First-principles data

Compound  Symmetry  Case  Functional  Remark  Result
CePd5Al2  I4/mmm  -  DFT-r2SCAN  -  mean net atomic charge of Ce from Bader analysis 1.52 e; mean net atomic charge of Pd from Bader analysis -1.07 e; mean net atomic charge of Al from Bader analysis 1.92 e
Cu₄Sn₄Sr₃  Immm, no. 71  -  DFT-r2SCAN  -  Cu–Sn nearest-neighbor distance 2.56 Å; Sr–Cu nearest-neighbor distance 3.38 Å
Nb₃Rh₂Ta₃  Pmm2, no. 25  -  DFT-r2SCAN  -  bulk modulus K 226 GPa
F₄MnV  Cmmm, no. 65  -  r²SCAN+U  -  effective density of states in the valence band at 300 K 1.4e+21 per cm³; valence-band separation Ev1 − Ev2 within the VBM spin channel 0.15 eV; energy separation between the spin-up and spin-down valence-band maxima 2.07 eV
Np2ONS  P3m1  -  DFT-r2SCAN  -  absolute value of the spin moment μS at the N site (SOC included) 0.17 μ_B; net spin magnetic moment including spin–orbit interaction 6.71 μB per formula unit
AcAlNpO₆  P312, no. 149  -  DFT-r2SCAN  -  me* in the ab plane 8.2 m_0; electron effective mass me* along the c direction 26 m_0
CuLa₂Si₂Zn  P6̄m2, no. 187  -  DFT-r2SCAN  -  interband ε2 at 3 eV 11; interband ε2 at 5 eV 9.4
PSiTe₂Th₄  P2/m, no. 10  -  r²SCAN+rVV10  -  centroid of the occupied P 3p PDOS (EF = 0) -3.54 eV; occupation n_5s per Te atom 1.6; centroid of the occupied Te 5s PDOS (EF = 0) -12.36 eV; occupation n_5p per Te atom 4.3; centroid of the occupied Te 5p PDOS (EF = 0) -4.10 eV
Br₂FY  Immm, no. 71  -  DFT-HSE06  -  computed band gap 4.8 eV
Fe₂MoO₉Sr₃  C2/m, no. 12  -  r²SCAN+U  -  E above hull 1 meV/atom; theoretical density 5.56 g cm⁻³
VS3  P21/m  -  r²SCAN+rVV10  -  largest magnetic moment from the spin density integrated over an atomic sphere 1.07 μ_B
AcB₂O₆Rb₃  P3̄m1, no. 164  -  r²SCAN shifted to the HSE06 gap  -  ordinary index no at 589 nm (E ⊥ c) 1.67; n (E ∥ c, λ = 589 nm) 1.63
BaCo₂Ge₂  Fddd, no. 70  -  DFT-r2SCAN  metallic, and in good metals electrons carry most of the heat  B/G 2.27; longitudinal wave speed cL 4.23 km/s; transverse acoustic velocity 2.23 km/s; mean sound velocity vm 2.49 km/s; Debye temperature θD 275 K; lower limit of lattice thermal conductivity 0.66 W/mK
Cu₂La₅Pd₅  C2/m, no. 12  -  DFT-r2SCAN  -  ε′(633 nm) -2.5; imaginary permittivity ε″ at 633 nm 14
C₂H₄LiNaO₅  P1̄, no. 2  -  r²SCAN+rVV10  -  ⟨V_Bader⟩(Na) 8.2 Å³; ⟨V_Bader⟩(Li) 3.0 Å³; ⟨V_Bader⟩(H) 4.2 Å³; ⟨V_Bader⟩(C) 6.2 Å³; ⟨V_Bader⟩(O) 17.9 Å³
Al₂₈Ti  I4̄3m, no. 217  -  DFT-r2SCAN  -  mean net atomic charge of Ti from Bader analysis 1.10 e; mean net atomic charge of Al from Bader analysis -0.04 e
C10H11BrClNO3  P21  -  r²SCAN+rVV10  -  C11 15.7 GPa; C12 10.7 GPa; C13 12.7 GPa; C22 39.1 GPa; C23 9.8 GPa; C33 31.1 GPa
Cs2NpO4  I4/mmm  237Np Mössbauer spectrum  DFT-r2SCAN  -  chemical isomer shift of neptunium with respect to NpAl₂ -57 mm/s
Au₃BiSr₄  I4/mmm, no. 139  -  DFT-r2SCAN  -  occupation n_5d per Au atom 9.9; centroid of the occupied Au 5d PDOS (EF = 0) -4.43 eV; occupation n_6s per Bi atom 1.8; centroid of the occupied Bi 6s PDOS (EF = 0) -10.76 eV; occupation n_6p per Bi atom 4.7; centroid of the occupied Bi 6p PDOS (EF = 0) -2.00 eV
CuPd2S4  Cmmm  -  DFT-r2SCAN  -  ΔEf -0.3 eV per atom
ClSeSn  P1̄, no. 2  -  r²SCAN+rVV10  -  normalized first moment of the occupied Cl 3p projected density of states about the VBM -3.09 eV
Au₆Ba₂GaZn  R3̄m, no. 166  -  DFT-r2SCAN  -  absorption cross section per unit volume of a small sphere in water from 400 to 700 nm 26 μm²/μm³; absorption cross section per unit volume of a small sphere in water from 700 to 1350 nm 6.0 μm²/μm³
HfNbRh₆  P4/mmm, no. 123  -  DFT-r2SCAN  -  distance between nearest rhodium atoms 2.71 Å; Nb–Rh nearest-neighbor distance 2.73 Å; Hf–Rh nearest-neighbor distance 2.75 Å
ytterbium oxide hydroxide (YbO(OH))  Pnma, no. 62  -  DFT-r2SCAN  -  O–H nearest-neighbor distance 0.99 Å; Yb–O nearest-neighbor distance 2.17 Å